Simulation summary

BaScP (P4/nmm), (101) surface, 7.8 Å film by LDA -> D(E) averaged from about 0.2 eV below to about 0.2 eV above EF 1.186 states/eV per atom
Sc2Se (Pnma), (100) surface, 10.8 Å film by vdW-DF3-opt1 -> D(E) averaged from about 0.2 eV below to about 0.2 eV above EF 1.093 states/eV per atom
Mg3Y3Zn2Al (P-62m, #189), (10-10) face, 13.1 Å thin film by r2SCAN -> D(E) averaged from about 0.2 eV below to about 0.2 eV above EF 0.798 states/eV per atom
TaIr3 (R-3m, #166), (0001) face, 11.1 Å thin film by LDA -> D(E) averaged from about 0.2 eV below to about 0.2 eV above EF 0.726 states/eV per atom
NbW2Mo (Immm, #71), (010) face, 9.0 Å thin film by PBEsol -> D(E) averaged from about 0.2 eV below to about 0.2 eV above EF 0.699 states/eV per atom
TlSe-type InGaSe2 by v2-sregTM -> D(E) averaged from about 0.2 eV below to about 0.2 eV above EF 0.093 states/eV per atom
Pt4Pd3Sb (I4/mmm), (100) surface, 6.0 Å film by HSE12s -> D(E) averaged from about 0.2 eV below to about 0.2 eV above EF 0.615 states/eV per atom
Hf2TiSe4Te2 (Cm, #8) by MS-B86bl -> D(E) averaged from about 0.2 eV below to about 0.2 eV above EF 0.216 states/eV per atom
FeCo2 (C2/m, #12), (001) face, 15.8 Å thin film by SOGGA -> D(E) averaged from about 0.2 eV below to about 0.2 eV above EF 0.988 states/eV per atom, spin polarization around the Fermi energy -67.16 %, maximum local spin moment 2.617 μ_B
NiCuIn4, (101) film, about 7 Å thick ({111} on the underlying cubic axes), with Al for the outermost In by HSE06 -> D(E) averaged from about 0.2 eV below to about 0.2 eV above EF 0.237 states/eV per atom
LaTi2Ga4, (100) thin film, thickness ≈ 14 Å, indices referred to the ordered cell, In substituted for the outermost Ga by PBEsol -> D(E) averaged from about 0.2 eV below to about 0.2 eV above EF 1.092 states/eV per atom
Ba2PdCuP2 (P-6m2, #187), (11-20) face, 8.3 Å thin film by LDA -> D(E) averaged from about 0.2 eV below to about 0.2 eV above EF 0.560 states/eV per atom
ZrCoSi3 (Cmmm), (100) surface, 5.7 Å film by r2SCAN -> D(E) averaged from about 0.2 eV below to about 0.2 eV above EF 0.722 states/eV per atom
BaFeRhAs2 (I-4m2), (100) surface, 4.0 Å film by PBEsol+SOC (remark: doubtful) -> D(E) averaged from about 0.2 eV below to about 0.2 eV above EF 0.844 states/eV per atom
Nb3Rh (Fm-3m, #225) by optB88-vdW -> D(E) averaged from about 0.2 eV below to about 0.2 eV above EF 0.682 states/eV per atom, ⟨vF⟩ 3.704 10⁵ m/s
HfNbMn2 (Fm-3m, #225), (110) face, 4.3 Å thin film by PBEsol -> D(E) averaged from about 0.2 eV below to about 0.2 eV above EF 1.219 states/eV per atom, spin polarization around the Fermi energy -27.28 %, maximum local spin moment 1.821 μ_B
Zr3FeCu (C2/m, #12) by optPBE-vdW -> D(E) averaged from about 0.2 eV below to about 0.2 eV above EF 1.003 states/eV per atom
CoNiSi (Pnma), (110) surface, 8.8 Å film by r2SCAN+rVV10 -> D(E) averaged from about 0.2 eV below to about 0.2 eV above EF 0.448 states/eV per atom, spin polarization around the Fermi energy -23.01 %, maximum local spin moment 1.567 μ_B
AuSn4 (I41/a), (110) surface, 4.4 Å film by BEEF-vdW (remark: doubtful) -> D(E) averaged from about 0.2 eV below to about 0.2 eV above EF 0.313 states/eV per atom
YbNi4As2 (P42/mnm, #136), (001) face, 5.5 Å thin film by PBEsol -> D(E) averaged from about 0.2 eV below to about 0.2 eV above EF 1.274 states/eV per atom
MoCuAl4 (P4/mmm, #123) by HISS -> D(E) averaged from about 0.2 eV below to about 0.2 eV above EF 0.378 states/eV per atom
Ta5Rh4Pt (P4/mmm, #123), (110) face, 6.0 Å thin film by HSE06 -> D(E) averaged from about 0.2 eV below to about 0.2 eV above EF 0.700 states/eV per atom
NiAu4Sn10 (R-3m), (10-11) surface, 7.9 Å film by r2SCAN -> D(E) averaged from about 0.2 eV below to about 0.2 eV above EF 0.430 states/eV per atom
CaY2Ru, (110) thin film, thickness ≈ 10 Å, indices referred to the ordered cell, Ba substituted for the outermost Ca by HSE06 -> D(E) averaged from about 0.2 eV below to about 0.2 eV above EF 0.850 states/eV per atom